{"compound": "Cr₃Au", "space_group": "Pm-3n", "system": "in the V₃Au lattice", "method": "PET-OMat-S (machine-learned potential)", "GH [GPa]": 42.48, "Young's modulus E in the Hill approximation [GPa]": 117.9, "C11 [GPa]": 282.0, "C12 [GPa]": 120.9, "C44 [GPa]": 26.85, "Poisson's ratio from the Hill-averaged bulk and shear moduli": 0.388}
{"compound": "CdFeRh4Al2", "space_group": "P4/mmm", "method": "N12", "net spin moment [μB/atom]": 0.54}
{"compound": "CuPtF₆", "space_group": "P-31c", "method": "SevenNet-0 (machine-learned potential)", "heat of formation [eV per atom]": -1.36}
{"compound": "YInAl₂N₄", "space_group": "C2/m", "method": "r²SCAN", "average volume per atom [Å^3/atom]": 10.9}
{"compound": "WCo₄Al₃", "space_group": "I4/mmm", "method": "HSE", "theoretical energy gap [eV]": 0.00}
{"compound": "LaTlInSbSe4", "space_group": "P2/m", "method": "PET-MAD-S 1.6 (machine-learned potential)", "GH [GPa]": 18.30, "Young's modulus E in the Hill approximation [GPa]": 47.22, "Poisson's ratio from the Hill-averaged bulk and shear moduli": 0.290, "longitudinal acoustic velocity (polycrystalline average) [km/s]": 3.182, "vt (polycrystal) [km/s]": 1.729, "Debye temperature from elastic constants [K]": 184.1}
{"compound": "TiAs2O6F2", "space_group": "P-3m1", "method": "rev-vdW-DF2", "remark": "doubtful", "hole effective mass (harmonic mean over directions) [m_0]": 2.085}
{"compound": "Rb₂TeCl₄Br₂", "space_group": "I4/mmm", "system": "ε_[110] = -1.6%, uniaxial", "method": "HSE", "me* [m_0]": 0.56}
{"compound": "Ti₂NbMoCo₄Al₄", "space_group": "Cm", "method": "r²SCAN", "mass per unit volume [g/cm³]": 6.445, "mean distance to the closest neighbouring atom [Å]": 2.474, "cell parameter a [Å]": 5.822, "unit cell dimension b [Å]": 8.501, "unit-cell edge length c [Å]": 6.702, "β (conventional cell) [°]": 102.5}
{"compound": "Mg₄PtRh", "space_group": "Cmmm", "method": "SCAN", "theoretical energy gap [eV]": 0.00}
{"compound": "Mg₃Sn₅", "space_group": "Pmmm", "system": "in the In₃Sn₅ lattice", "method": "GGA-PBEsol", "remark": "doubtful", "density of electronic states g(E) within roughly 0.2 eV on either side of the Fermi level [states/eV per atom]": 0.436}
{"compound": "KBaAs", "space_group": "P-62m", "system": "in the KBaSb lattice", "method": "PET-OMat-S (machine-learned potential)", "C11 [GPa]": -14.53, "C12 [GPa]": 48.58, "C13 [GPa]": 3.89, "C33 [GPa]": 29.74, "C44 [GPa]": 5.45}